First-principles data

When a Zn_{Mg} center in tetragonal GaPt2Mg [I4/mmm] (1 in 8) is calculated with PBEsol, the density of states within about 0.4 eV of the Fermi level is 0.249 states/eV per atom. When an O_{C} center (site 2 of 2) in triclinic Y2C2Se [P-1] (1 in 12) is calculated with LDA, the density of states within about 0.4 eV of the Fermi level is 0.281 states/eV per atom.